formula & case & method & remark & result \\
\hline
non-crystalline In–Ga–Zn oxide with [In]:[Ga]:[Zn] = 1:3:2 & O atom (bonded to 1 In, 1 Ga and 1 Zn; to 1 In, 1 Ga and 2 Zn without the defect; 3.02 Å from the defect) at an O vacancy with one H 2.5 Å away (charge -1; as H on metal; the missing O was bonded to 2 In, 1 Ga and 1 Zn; the metals nearest to the vacant site are In at 1.8 Å, In at 1.9 Å, Ga at 2.3 Å, Zn at 2.5 Å and Zn at 3.7 Å) & LAK on r²SCAN geometries & such values missed their lab check; a learned potential made the glass; metals trap two of the electrons, and in HSE06 such forms are almost never as stable as charge +1 & ¹⁷O quadrupolar coupling constant C_Q 3.70 MHz \\
amorphous Ga-Zn oxide (Ga:Zn = 1:1) & O atom (bonded to 1 Ga and 2 Zn; 3.07 Å from the defect) at an O vacancy (charge 0; the missing O was bonded to 2 Ga and 1 Zn; nearest metals Ga at 1.4 Å, Zn at 1.9 Å, Ga at 2.0 Å, Ga at 3.3 Å and Ga at 3.4 Å) & HSE06 on r²SCAN geometries & such values missed their lab check; a learned potential made the glass & ¹⁷O quadrupolar coupling constant C_Q 4.83 MHz \\
a-In-Ga-O (cation ratio In:Ga = 2:1) & O atom (bonded to 2 In and 2 Ga at 1.88 to 2.31 Å), defect-free, quenched sample 8 & r²SCAN with semicore states & such values missed their lab check; a learned potential made the glass & ¹⁷O quadrupolar coupling constant C_Q 2.90 MHz \\
non-crystalline In–Ga–Zn oxide with [In]:[Ga]:[Zn] = 1:4:1 & O atom (bonded to 2 In, 1 Ga and 1 Zn at 2.04 to 2.33 Å), defect-free, quenched sample 7 & LAK on r²SCAN geometries & such values missed their lab check; a learned potential made the glass & ¹⁷O quadrupolar coupling constant C_Q 3.06 MHz \\
In$_2$O$_3$ in the amorphous phase & O atom (bonded to 4 In; 2.80 Å from the defect) at interstitial H (charge -1; as a hydroxyl; nearest metals In at 2.6 Å, In at 2.7 Å, In at 2.8 Å, In at 2.8 Å and In at 2.9 Å) & HSE06 on r²SCAN geometries & such values missed their lab check; a learned potential made the glass; metals trap two of the electrons, and in HSE06 such forms are almost never as stable as charge +1; includes a lasting rearrangement of the glass & ¹⁷O quadrupolar coupling constant C_Q -3.37 MHz \\
amorphous In-Zn oxide (In:Zn = 1:2) & O atom (bonded to 2 In and 2 Zn; 2.69 Å from the defect) at an O vacancy (charge +2; the missing O was bonded to 1 In and 3 Zn; nearest metals Zn at 2.3 Å, In at 2.4 Å, Zn at 2.8 Å, Zn at 2.9 Å and Zn at 3.0 Å) & LAK on r²SCAN geometries & such values missed their lab check; a learned potential made the glass & ¹⁷O quadrupolar coupling constant C_Q -2.53 MHz \\
a-In-Zn-O (cation ratio In:Zn = 2:1) & O atom (bonded to 1 In and 2 Zn; 1.71 Å from the defect) at interstitial H (charge +1; as a hydroxyl; nearest metals Zn at 2.5 Å, In at 2.6 Å, In at 2.6 Å, Zn at 2.7 Å and In at 2.8 Å) & LAK on r²SCAN geometries & such values missed their lab check; a learned potential made the glass & ¹⁷O quadrupolar coupling constant C_Q 4.42 MHz \\
a-In-Zn-O (cation ratio In:Zn = 1:5) & O atom (bonded to 2 In and 2 Zn; 3.08 Å from the defect) at interstitial H (charge +1; as a hydroxyl; nearest metals Zn at 2.2 Å, Zn at 2.3 Å, Zn at 2.4 Å, Zn at 2.5 Å and Zn at 2.6 Å) & HSE06 on r²SCAN geometries & such values missed their lab check; a learned potential made the glass & ¹⁷O quadrupolar coupling constant C_Q 2.44 MHz \\
amorphous In-Ga-Zn oxide (In:Ga:Zn = 1:3:6) & O atom (bonded to 1 Ga and 3 Zn; 2.59 Å from the defect) at an O vacancy holding one H (charge -1; as H on metal; the missing O was bonded to 1 In, 1 Ga and 2 Zn; nearest metals Zn at 1.9 Å, Zn at 2.0 Å, Ga at 2.0 Å, In at 2.2 Å and Zn at 2.8 Å) & HSE06 on r²SCAN geometries & such values missed their lab check; a learned potential made the glass; it may ionize in a larger cell; metals trap two of the electrons, and in HSE06 such forms are almost never as stable as charge +1 & ¹⁷O quadrupolar coupling constant C_Q -1.81 MHz \\
amorphous In-Ga-Zn oxide (In:Ga:Zn = 2:3:1) & O atom (bonded to 1 In and 2 Ga; 3.55 Å from the defect) at an O vacancy (charge 0; the missing O was bonded to 1 In and 2 Ga; nearest metals Ga at 1.6 Å, In at 1.7 Å, Ga at 2.2 Å, Zn at 2.9 Å and In at 3.1 Å) & LAK on r²SCAN geometries & such values missed their lab check; a learned potential made the glass & ¹⁷O quadrupolar coupling constant C_Q 5.15 MHz \\
a-In-Ga-O (cation ratio In:Ga = 3:1) & O atom (bonded to 4 In; 2.76 Å from the defect) (the higher in coupling of 2 such) at an O vacancy holding one H (charge +1; as H on metal; the missing O was bonded to 4 In; nearest metals In at 2.0 Å, In at 2.2 Å, In at 2.4 Å, In at 2.6 Å and In at 3.3 Å) & DFT-r2SCAN & such values missed their lab check; a learned potential made the glass & ¹⁷O quadrupolar coupling constant C_Q 3.63 MHz; EFG asymmetry parameter η 0.26 \\
amorphous InGaZnO4 (cooled at 270 K/ps) & O atom (bonded to 3 In and 1 Ga; 2.77 Å from the defect) at an O vacancy with one H 3.6 Å away (charge -1; as H on metal; the missing O was bonded to 2 In and 1 Ga; the metals nearest to the vacant site are Zn at 1.5 Å, In at 1.9 Å, Zn at 2.1 Å, Zn at 2.6 Å and Ga at 3.0 Å) & HSE06 on r²SCAN geometries & such values missed their lab check; a learned potential made the glass; metals trap two of the electrons, and in HSE06 such forms are almost never as stable as charge +1; includes a lasting rearrangement of the glass & ¹⁷O quadrupolar coupling constant C_Q -1.68 MHz \\